DFT results

| formula | space group | case | measured | method | remark | result |
|---|---|---|---|---|---|---|
| Sc3Ga5O12 | Ia-3d | Ca_Ga center | - | r²SCAN, against HSE06's band edges | - | acceptor ionization energy 1.14 eV; trap depth of the deepest defect level, relative to the nearest band edge 1.14 eV |
| V2Cr3Si3 | Ibam | (310) surface | - | DFT-r2SCAN | - | surface energy 2.33 J m⁻² |
| CuV2O6 | P-1 | (101) surface | - | r²SCAN+U | - | surface energy 0.46 J m⁻² |
| KAgHfTe3 | P21/m | (001) surface | - | r²SCAN+rVV10 | - | surface energy 0.39 J m⁻² |
| TlNbOI4 | C2 | (20-1) surface | - | r²SCAN+rVV10 | - | surface energy 0.23 J m⁻² |
| ordered Mg0.75Zn0.25S | I-42m | - | - | r²SCAN, without spin-orbit coupling, over all directions | - | average electron effective mass 0.27 m_e |
| VNi15Al4 | P4/m | - | - | r²SCAN, from the Fermi surface | - | mean plasma energy ħω_p 2.47 eV |
| Dy2AlS | Cmcm | - | - | DFT-r2SCAN | - | G-modulus 42 GPa; modulus of elasticity in tension 106 GPa |
| fluorite-type PtSn2 | Fm-3m | (110) surface | - | DFT (LDA) | - | workfunction 4.70 eV |
| Sr2Ta5O9 | P4/mmm | - | - | DFT-r2SCAN | - | formation energy per atom -2.81 eV atom⁻¹ |
| CaFe2O4-type BaHo2O4 | - | - | - | derived from a search for surface states (r²SCAN) | may differ on a face or cut of like energy; 4f levels left out | semilocal E_g(surface)/E_g(bulk) 85 % |
| zinc-blende BeTe | - | - | - | a search for surface states (r²SCAN) | - | theoretical band gap narrowing due to unoccupied surface states 0.38 eV; theoretical band gap narrowing due to occupied surface states 0.00 eV; theoretical portion of the bandgap spanned by surface states 0.38 eV |
| CdI2-type MnI2 | - | (01-13) surface | - | r²SCAN+rVV10 | - | surface energy 0.20 J m⁻² |
| Ti2ON2 | Cmc21 | - | - | r²SCAN+rVV10 | - | volumetric mass density 2.86 g cm⁻³; formation energy with respect to competing phases 214 meV atom⁻¹; cohesive energy (E_coh) 6.50 eV atom⁻¹ |
| Cu3Au-type Zr3In | - | (100) surface | - | DFT-r2SCAN | - | surface energy 1.71 J m⁻² |
| MgHf2N3 | Pnma | - | - | DFT-r2SCAN | - | surface energy of the most stable facet and termination in the N-rich limit 1.51 J m⁻² |
| ordered Hg0.2Cd0.8O | I4/m | - | - | DFT-r2SCAN | - | formation energy per atom -1.05 eV atom⁻¹ |
| HfRh3Ge2 | P63/mmc | (11-20) surface | - | DFT-r2SCAN | - | workfunction 4.74 eV |
| K3Bi2I6Br3 | P-3m1 | - | - | r²SCAN+rVV10 | - | magnetic moment per atom 0.00 μB per atom |
| HgGa4As4Se | R3m | (11-20) surface | - | r²SCAN+rVV10 | - | E_vac − E_CBM (semilocal DFT) 4.42 eV; ionization potential (semilocal DFT) 5.13 eV |
| V3GaC2 | P63/mmc | - | - | DFT-r2SCAN | - | G-modulus 152 GPa; modulus of elasticity in tension 370 GPa |
| B2 FeCo | Pm-3m | (210) surface | - | DFT-r2SCAN | - | surface energy 2.94 J m⁻² |
| Ta11PdSi24 | C2 | (20-1) surface | - | DFT-r2SCAN | - | surface energy 2.01 J m⁻² |
| Cu5Al | P-62m | - | - | DFT-r2SCAN | - | average vacancy-set energy 1.14 eV |
| Cu5SiO4 | P21/c | - | - | the study of doping limits (r²SCAN, against HSE06's band edges) | - | n-type dopability limit below the conduction-band minimum (CBM) 0.05 eV; p-type pinning energy relative to the VBM -0.16 eV |
| HfAu9 | C2/m | - | - | DFT-r2SCAN | 41% if the elements aren't told apart | percentage of total facet area from the dominant form in the equilibrium morphology 25 % |
| Sc3Ru2ZnC | P4/mmm | - | - | DFT-r2SCAN | - | theoretical electronic band gap 0.00 eV |
| Pd3CuGa | Cmcm | (001) surface | - | DFT-r2SCAN | - | workfunction 4.75 eV |
| Sn5W8O22 | P63/m | - | - | DFT-HSE06 | - | theoretical electronic band gap 2.37 eV |
| NaMoO2(AsO4) | Pna21 | - | - | derived from HSE06, and from the study of self-trapping (r²SCAN, with the carrier's self-interaction removed) | - | theoretical E_g − STH level depth 1.97 eV |
| kesterite Ag2ZnSnS4 | - | - | density = 4.822 g/cm³ (pirquitasite, X-ray density, natural mineral) | r²SCAN+rVV10 | - | volumetric mass density 4.85 g cm⁻³; formation energy with respect to competing phases 8 meV atom⁻¹; cohesive energy (E_coh) 3.46 eV atom⁻¹ |
| ordered Cd0.875Zn0.125Te | F-43m | Co_i center | - | r²SCAN+rVV10, against HSE06's band edges | - | donor level below the CBM 0.00 eV; trap depth of the deepest defect level, relative to the nearest band edge 0.39 eV |